Simulation summary

non-crystalline In-Zn oxide of metal composition In:Zn = 1:3, O atom (bonded to 2 In and 2 Zn; 3.39 Å from the defect) at an O vacancy holding one H (charge -1; as H on metal; the missing O was bonded to 1 In and 3 Zn; nearest metals Zn at 1.5 Å, Zn at 2.0 Å, Zn at 2.1 Å, In at 2.1 Å and In at 3.5 Å) by DFT-r2SCAN (remark: not checked against measurements; a learned potential made the glass; it may ionize in a larger cell; metals trap two of the electrons, and in HSE06 such forms are almost never as stable as charge +1; without the cell's charged background, about 0.2 eV higher per unit of positive charge; with the core hole its sign may differ) => O 1s XPS binding energy shift (initial-state approximation) referenced to the mean of all O sites in the defect-free film -0.14 eV, initial-state ΔBE(O 1s) vs. the same atom without the defect -0.32 eV
Hf2Si2O5N2 (amorphous), reaction Hf-N + H2O → Hf-OH + H-N of one molecule with one Hf-N bond, for cleavage of one representative 2.08 Å bond between the attacked Hf, bound to 5 O and 2 N, and the leaving N, bridging 1 Si and 2 Hf at 106° and 122° to the bond by transition-state theory on r2SCAN+rVV10 (remark: not checked against measurements; a learned potential made the glass; other bonds change too; the search is unsure in glasses with a metal; includes the molecule's move from another atom, where it may react more easily; the attacked bond doesn't fully break; no tunnelling or back reaction) => log₁₀ k (k in s⁻¹, from the reactant complex, 400 °C) 1.0, log₁₀ k (k in s⁻¹, from the reactant complex, 900 °C) 6.2
amorphous Al2O3 surface bearing 7.2 OH groups per nm², Mo(CO)6 adsorbed on a full inhibitor layer of trichloro(propyl)silane (bound by Si(nPr)Cl3 + H* → SiC3H7Cl2* + HCl; 2.7 per nm²), less one molecule per cell,, in-plane cell area 1.11 nm² by transition-state theory on ωB97M-V//r2SCAN+rVV10 (remark: not checked against measurements; one patch of a glass that a learned potential made; the slab has a lower form; with estimated vibrations) => Arrhenius E_des for intact molecular desorption at 250 °C 0.78 eV, log10[k_des,mol (s⁻¹)] at 150 °C 7.1, log10[k_des,mol (s⁻¹)] at 250 °C 8.9, log10[k_des,mol (s⁻¹)] at 350 °C 10.1
gaseous Pt(PF3)2, name: bis(trifluorophosphine)platinum by ωB97M-V//ωB97X-D3(BJ) => E(cation, optimized) − E(cation, neutral geometry) -0.70 eV, E(anion, optimized) − E(anion, neutral geometry) -0.37 eV
In-Ga-Zn oxide (amorphous, 2:1:2 metal atomic ratio), O atom (bonded to 2 In and 2 Zn; 3.20 Å from the defect) at interstitial H (charge +1; as a hydroxyl; nearest metals Zn at 2.5 Å, Zn at 2.5 Å, Zn at 2.5 Å, In at 2.6 Å and In at 2.7 Å) by DFT-r2SCAN (remark: not checked against measurements; a learned potential made the glass; the structure isn't a minimum in HSE06; without the cell's charged background, about 0.2 eV higher per unit of positive charge; with the core hole its sign may differ) => O 1s XPS binding energy shift (initial-state approximation) referenced to the mean of all O sites in the defect-free film 0.03 eV, initial-state ΔBE(O 1s) vs. the same atom without the defect -0.17 eV
Pt5P2 (space group C2/c) by r2SCAN+rVV10//rev-vdW-DF2 (remark: not checked against measurements) => E_form (from solid Pt and black phosphorus) -0.43 eV atom⁻¹
magnesium–scandium neutral-atom pair in isolation, lowest electronic state found, head-on collision, vs. center-of-mass energy by scalar-relativistic ωB97M-V (remark: not checked against measurements) => distance of closest approach r0 at E = 1000 eV 0.4189 Å, distance of closest approach r0 at E = 3000 eV 0.2596 Å
atomic O adsorbed on GaN(10-10), with one F on each top Ga and one H on each top N, θ = 1.01 nm⁻² by ωB97M-V//r2SCAN+rVV10 (remark: not checked against measurements; a bond of the surface opens) => E_ads (negative for stable adsorption) -2.04 eV, binding energy relative to ½ O2 (negative = more stable than ½ O2) 0.63 eV